Computed values

We ran DFT-PBEsol on FeRuBi2O6 (space group R3, no. 146) (+2% (0001) biaxial strain) and found that its lattice constant a is 5.730 Å, its lattice constant c is 12.85 Å, its density is 9.147 g/cm³, its mean distance to the nearest neighbour is 2.089 Å, its shortest distance from Fe to its first shell of neighbours is 1.998 Å and its longest distance from Fe to its first shell of neighbours is 2.109 Å. When InLiCs2Cl6 (space group R-3m, no. 166) (+1.6% (0001) biaxial strain, out-of-plane dimension fixed) is calculated with DFT (r2SCAN), the computed smallest direct gap is 3.952 eV. When MnCrAs2 (space group Pmc21, no. 26) is calculated with MACE-MPA-0 (machine-learned potential), the formation energy is -0.25 eV per atom. When WReMoNbS8 (space group Pmm2, no. 25) is calculated with DFT-PBE, the density of states within about 0.4 eV of the Fermi level is 0.349 states/eV per atom. When MgAg2GeS4 (space group Fmm2, no. 42) is calculated with DFT-PBEsol, the volume is 21.8 Å³ per atom. We ran DFT (LDA) on Zn2PBr (space group P-6m2, no. 187) and found that its volume is 20.7 Å³ per atom. We ran DFT (r2SCAN) on Ba3HfTi2O9 (space group Amm2) and found that its volume is 13.6 Å³ per atom. We ran TPSS on AlGaIn2P4 (space group R3m, no. 160) and found that its hole mass (harmonic mean over directions) is 0.206 m_e.